- Ba6Pd2Zn (P-31m), (11-20) surface, 11.8 Å film: HSE06 hybrid DFT electronic density of states near the Fermi level (within about 0.2 eV) 0.648 states/eV per atom
- YPt5Al2 (I4/mmm), (100) facet, 10.2 Å thick: r2SCAN+SOC electronic density of states near the Fermi level (within about 0.2 eV) 0.386 states/eV per atom
- CoPtCu4 (P-3m1): HSE12s electronic density of states near the Fermi level (within about 0.2 eV) 0.263 states/eV per atom, spin polarisation near the Fermi level -11.29 %, maximum site-projected spin moment 1.957 μB
- Nb5Te (Cmmm): r2SCAN meta-GGA electronic density of states near the Fermi level (within about 0.2 eV) 0.638 states/eV per atom